[r2SCAN+rVV10] C₂₈H₃₆O₂S₄Si₂ (P-1): formation energy = -0.1 eV atom⁻¹
[r2SCAN meta-GGA] AlGa₂Ca₄ (R-3m): formation energy = -0.3 eV atom⁻¹
[r2SCAN meta-GGA] Sn₄PdLa (Cmcm): formation energy = -0.5 eV atom⁻¹
[r2SCAN+U+rVV10] Fe₂NiBr₆Cl₂ (P-3): formation energy = -0.7 eV atom⁻¹
[r2SCAN meta-GGA] Al₃ZnPd₂Zr₃ (P-62m): formation energy = -0.6 eV atom⁻¹
[r2SCAN meta-GGA] CaSr₆H₁₂ (R-3): formation energy = -0.6 eV atom⁻¹
[r2SCAN meta-GGA] Ba2NbN3 (Cmce): formation energy = -1.3 eV atom⁻¹
[r2SCAN meta-GGA] PaLi₅S₅ (C2/m): formation energy = -1.6 eV atom⁻¹